DFT results

Q: What does r2SCAN give for F2HgK [No. 6]?
A: The mh* along b is 0.91 m₀.